Computed values

Mo1 S6 Ta2 (No. 8)
functional: HSE06
largest absolute integrated magnetization in any Mo atomic sphere: 0.55 μ_B

B15 Ba1 K7 O30 Y2 (No. 155)
functional: r²SCAN
shear modulus G: 12.1 GPa
tensile modulus: 33.9 GPa
Poisson ratio: 0.40
crystal density: 2.64 g/cm^3
bulk modulus B: 54.3 GPa
universal anisotropic index: 45

CsLaMgTe3 (Cmcm)
functional: r²SCAN+rVV10
hole mass along the a-axis: 0.39 m0
effective mass of holes in the b direction: 2.4 m0
mh* along c: 14 m0

Ag4 Au4 In3 (No. 71)
functional: r²SCAN
V/N: 18.9 A^3/atom

Rb4As2Se5 (Cm)
functional: r²SCAN+rVV10
calculated band gap: 1.95 eV

La2 Mg1 Pt3 Si4 (No. 115)
functional: r²SCAN
V/N: 18.8 A^3/atom

Al4VO7 (Cmcm)
functional: r²SCAN+U
Vzz(V): 5.21 ×10²¹ V/m²
EFG asymmetry parameter η at the V site: 0.40
modulus of the vanadium nuclear quadrupole coupling e²Qq/h: 6.56 MHz
highest pure quadrupole resonance frequency of vanadium: 1.38 MHz

Bi2AsP (R3m)
functional: r²SCAN+rVV10
formation energy: 0.07 eV atom⁻¹

Ca1 Ge1 O5 Pb1 (No. 15)
functional: r²SCAN
formation energy relative to the convex hull: 3 meV per atom
cohesive energy of the solid: 4.82 eV atom⁻¹
crystal density: 6.08 g/cm^3
formation energy E_f calculated with spin–orbit coupling (SOC): -1.911 eV atom⁻¹

Al6 Mn1 Ru5 (No. 71)
functional: r²SCAN
Mn-3d N(EF) per eV per Mn atom: 0.26
Ru-4d N(EF) per eV per Ru atom: 0.40
Al-3p N(EF) per eV per Al atom: 0.13

Al1 Si1 Y1 (No. 63)
functional: r²SCAN
average atomic basin volume of yttrium from Bader analysis: 16.0 Å3
average atomic basin volume of aluminum from Bader analysis: 14.1 Å3
average atomic basin volume of silicon from Bader analysis: 28.7 Å3

Cu1 Ga1 Zn2 (No. 123)
functional: r²SCAN
imaginary part of the interband dielectric function at 0.5 eV: 100
imaginary part of the interband dielectric function at 0.75 eV: 70
imaginary part of the interband dielectric function at 1 eV: 34
imaginary part of the interband dielectric function at 1.25 eV: 20
imaginary part of the interband dielectric function at 1.5 eV: 18
imaginary part of the interband dielectric function at 2 eV: 17